Cu2HgSnSeS3 (Cm) was studied in DFT-HSE06, where its theoretical min. direct gap equals 0.55 eV.